Computed values

## AlBe$_{2}$Ti$_{2}$ (Cmmm)
DFT (r2SCAN) results
density: 3.56 g/cm³
energy above competing phases: 12 meV/atom
states at Fermi level: 0.33 per eV per atom

## Mo$_{2}$VTiO$_{6}$ (R3)
r2SCAN+U+rVV10 results
energy of formation: -2.41 eV per atom

## Li2TeO4 (P4122)
hybrid DFT (HSE06) results
calculated band gap: 4.43 eV

## Rb$_{3}$I$_{2}$ (I4/m)
r2SCAN+rVV10 results
net moment: 0.00 μB per atom

## EuSiO$_{3}$ (P2$_{1}$2$_{1}$2$_{1}$)
DFT (PBE) results
density: 5.14 g/cm³
energy above competing phases: 43 meV/atom
cohesive energy: 6.06 eV/atom

## Ni$_{2}$O$_{3}$ (Pbcn)
DFT (PBE) results
volume: 8.9 Å³ per atom

## cubic Na$_{3}$PSe$_{4}$ (I$\bar{4}$3m)
DFT (r2SCAN) results
density: 3.54 g/cm³
energy above competing phases: -21 meV/atom
cohesive energy: 3.00 eV/atom

## SnFe$_{5}$ (F$\bar{4}$3m)
DFT (r2SCAN) results
volume: 13.3 Å³ per atom

## Ir$_{4}$Rh$_{2}$Os$_{5}$Ta$_{9}$ (I$\bar{4}$)
DFT (PBE) results
density: 18.43 g/cm³
energy above competing phases: 58 meV/atom
cohesive energy: 8.20 eV/atom
states at Fermi level: 0.93 per eV per atom

## Li$_{2}$BF$_{5}$ (I4$_{1}$/amd)
DFT (PBE) results
density: 2.36 g/cm³
energy above competing phases: 41 meV/atom
cohesive energy: 4.84 eV/atom

## IrHfK$_{2}$O$_{6}$ (Fmmm)
DFT (r2SCAN) results
net moment: 0.00 μB per atom

## Cu$_{4}$MgY (F$\bar{4}$3m)
DFT (r2SCAN) results
bulk modulus: 103 GPa